Computed values

GFN1-xTB (tight binding) gives WMoSe4 (P-6m2) (+2.4% biaxial strain in the (0001) plane, other dimensions held) an energy relative to the unstrained cell of 12.13 meV/atom and a mean in-plane stress, positive in tension of 3.972 GPa.
PBEsol predicts that monoclinic ordered RuGe0.5Si0.5 (P21) (under biaxial strain of +0.5% in the (001) plane) has an energy relative to the unstrained cell of 0.573 meV/atom and a mean in-plane stress, positive in tension of 1.353 GPa.
WC gives a sheet of GeSSe (+1% biaxial strain in its plane) (remark: doubtful: it includes the strain energy of another functional's geometry) an energy relative to the unstrained cell of 4.219 meV/atom.
PET-MAD-S 1.6 (machine-learned potential) predicts that SrPtIn2 (Cmcm) (+1.5% shear strain between [001] and [100]) has an energy relative to the unstrained cell of 0.933 meV/atom and a shear stress of 0.792 GPa.